Al(EtCp) adsorbed on Al-terminated NiAl(100)
functional: r2SCAN+rVV10//rev-vdW-DF2
remark: the same calculation in rev-vdW-DF2 missed its lab check on binding energies; an adsorbate's ring lies on the surface, and has nearly left its metal
ΔG_ads (harmonic approximation, 200 °C, 10 Pa): -1.39 eV
ΔG_ads (harmonic approximation, 300 °C, 10 Pa): -1.07 eV
ΔG_ads (harmonic approximation, 400 °C, 10 Pa): -0.76 eV

CH2CH2CH2CH2CHCH ring adsorbed on Ir(100)
functional: r2SCAN+rVV10//rev-vdW-DF2
remark: the same calculation in rev-vdW-DF2 missed its lab check on binding energies
ΔG_ads (harmonic approximation, 200 °C, 10 Pa): -0.84 eV
ΔG_ads (harmonic approximation, 300 °C, 10 Pa): -0.56 eV
ΔG_ads (harmonic approximation, 400 °C, 10 Pa): -0.29 eV